Simulation summary

Q: What does DFT-HSE06 give for Ta2Ni2GeSi (Pmc21)?
A: The density of states within about 0.4 eV of the Fermi level is 0.380 states/eV per atom.